interfacial Ti in the Ir(111)/N-TaN(0001) coincidence interface (N-terminated TaN, WC structure type), one solute atom per 1.02 nm², matched at 16:13 surface cells, rotated by 13.9°, TaN strained by 2.7% and 2.7%; RPBE (remark: not checked against measurements; an idealized interface, with no sites tried inside the TaN); E_seg at the most favorable segregation site, relative to a substitutional site in bulk Ir (negative if bound): -0.89 eV
Cu at the coincidence interface of Ir(111) with TiN(001), one solute atom per 1.02 nm², matched at 16:11 surface cells, rotated by 4.3°, TiN strained by 3.6% and 0.3%; DFT (r2SCAN) (remark: not checked against measurements; an idealized interface, with no sites tried inside the TiN); E_seg at the most favorable segregation site, relative to a substitutional site in bulk Ir (negative if bound): -0.35 eV
Zn impurity at the Σ5 (310)[001] symmetric tilt grain boundary in face-centered cubic Ir, substituting on the most compressed Ir site, one solute atom per 0.94 nm²; DFT (r2SCAN) (remark: this method missed its lab check); energy of the segregated solute minus that of the solute on a substitutional site in bulk Ir: 0.04 eV
Ru at the coherent interface of Ir(111) with Ru(0001), one solute atom per 0.77 nm², matched at 1:1 surface cells, rotated by 0°, Ru strained by 0.5% and 0.5%; DFT (r2SCAN) (remark: not checked against measurements; an idealized interface, with no sites tried inside the Ru); E_seg at the most favorable segregation site, relative to a substitutional site in bulk Ir (negative if bound): 0.05 eV
Mn solute atom at a CSL interface of Ir(111) and Ti(0001), one solute atom per 1.02 nm², matched at 16:13 surface cells, rotated by 13.9°, Ti strained by 2.7% and 2.7%; RPBE (remark: not checked against measurements; an idealized interface, with no sites tried inside the Ti; the interface's composition is only metastable; a lower structure may exist); E_seg at the most favorable segregation site, relative to a substitutional site in bulk Ir (negative if bound): -0.01 eV